Computed values

Calculations on the (100) surface plane of filled skutterudite CeRu4P12 (terminated by CeP4 over 4 P, from the bulk band edges) with r2SCAN meta-GGA yield an EA of 4.36 eV. Calculations on the (10-10) surface plane of NiIr2F9 [P321] (terminated by a half-occupied layer of NiF over F) with r2SCAN meta-GGA yield a work function of 7.37 eV. Calculations on NiPdSe4 [P2/m] with r2SCAN+rVV10 yield a geometric thickness of one layer (without vdW radii) of 2.64 angstrom, a layer strain upon isolation from the bulk of -2.0 %, a bulk interlayer spacing of 4.92 angstrom and a shortest distance between atoms in adjacent layers of 3.12 angstrom. Calculations on a neutral Ga vacancy in ZrPtGa [P-62m] (Ga-rich) with r2SCAN meta-GGA (remark: Another defect let the crystal relax to a form that is 8 meV per atom lower, so the crystal may be unstable, though in a metal so small a gain may come from the sampling of k-points) yield an E_f (unrelaxed) of 2.71 eV and a total magnetic moment change ΔM of 0.0 μ_B.